According to MACE-MPA-0 (machine-learned potential), Al3V3N8 [P-6] has an elastic constant C44 of 36.23 GPa.